[PBE] HfO2, neutral Hf vacancy in a sheet, 36-atom cell: net magnetic moment of the simulation cell (spin only) = 4 Bohr magnetons, largest local spin magnetic moment μ_spin = 0.276 Bohr magnetons
[PBE+D3(BJ)] Ga7FeSe8 (Cm), middle pair (remark: doubtful: the moment doesn't fit the electron count, so bands are partly filled on this k-mesh): net magnetic moment of the simulation cell (spin only) = 6.885 Bohr magnetons, largest local spin magnetic moment μ_spin = 2.965 Bohr magnetons
[PBEsol] ScMgKN₂ (P4̄m2), neutral vacancy on the Mg sublattice, periodic cell with 40 atoms: net magnetic moment of the simulation cell (spin only) = 2 Bohr magnetons, largest local spin magnetic moment μ_spin = 0.203 Bohr magnetons
[LDA] Mo₂S₃Se (P3̄m1), neutral vacancy on the Mo sublattice (next to 3 S and 3 Se), periodic cell with 36 atoms: net magnetic moment of the simulation cell (spin only) = 0.000 Bohr magnetons, largest local spin magnetic moment μ_spin = 0.000 Bohr magnetons
[PBEsol+D3(BJ)] Mg₂SSe (R3m), Sb at the Mg position (next to 3 S and 1 Se), 1-in-14 replacement: net magnetic moment of the simulation cell (spin only) = 1 Bohr magnetons, largest local spin magnetic moment μ_spin = 0.525 Bohr magnetons
[PBEsol+U] Mo₂CdCaO₈ (I4̄), Nb at the Mo position (site 2 of 2), 1-in-4 replacement: net magnetic moment of the simulation cell (spin only) = 1 Bohr magnetons, largest local spin magnetic moment μ_spin = 0.135 Bohr magnetons
[PBEsol] AuLiF₆ (R3̄), Ni at the Au position, 1-in-4 replacement: net magnetic moment of the simulation cell (spin only) = 1 Bohr magnetons, largest local spin magnetic moment μ_spin = 0.381 Bohr magnetons
[rSCAN] CrCuO₂ (C2/m), Mn at the Cr position, 1-in-8 replacement: net magnetic moment of the simulation cell (spin only) = 1 Bohr magnetons, largest local spin magnetic moment μ_spin = 3.661 Bohr magnetons
[PBEsol] MnLiAs (P4/nmm), neutral Li on the As site, periodic cell with 24 atoms: net magnetic moment of the simulation cell (spin only) = 0.000 Bohr magnetons, largest local spin magnetic moment μ_spin = 3.345 Bohr magnetons
[PBE] spinel In₂CdO₄ (Fd3̄m), Au at the Cd position, 1-in-4 replacement: net magnetic moment of the simulation cell (spin only) = 1.04 Bohr magnetons, largest local spin magnetic moment μ_spin = 0.458 Bohr magnetons
[r2SCAN+D3(BJ)] Cd₂GeSiO₆ (R3), Bi at the Si position, 1-in-4 replacement: net magnetic moment of the simulation cell (spin only) = 0.926 Bohr magnetons, largest local spin magnetic moment μ_spin = 0.137 Bohr magnetons
[rVV10] beta-PbO (Pbcm), Ag substituting for Pb, 1 in 16: net magnetic moment of the simulation cell (spin only) = 1 Bohr magnetons, largest local spin magnetic moment μ_spin = 0.280 Bohr magnetons
[r2SCAN+D3(BJ)-ATM] GeSnO₄ (Cmmm), vanadium at the Ge position, 1-in-4 replacement: net magnetic moment of the simulation cell (spin only) = 1 Bohr magnetons, largest local spin magnetic moment μ_spin = 0.799 Bohr magnetons
[PBE+D3(BJ)] cubic CsO₄Cl, neutral vacancy on the Cs sublattice, periodic cell with 24 atoms: net magnetic moment of the simulation cell (spin only) = 1 Bohr magnetons, largest local spin magnetic moment μ_spin = 0.082 Bohr magnetons
[r2SCAN+D4] BiSb₃Se₃Te₃ (Cm), neutral Sb on the Se site (next to 3 Sb), periodic cell with 30 atoms (remark: doubtful): net magnetic moment of the simulation cell (spin only) = 0.287 Bohr magnetons, largest local spin magnetic moment μ_spin = 0.027 Bohr magnetons
[HSEsol] wurtzite MgTe (P63mc), neutral H interstitial, 36-atom cell (remark: doubtful): net magnetic moment of the simulation cell (spin only) = 1 Bohr magnetons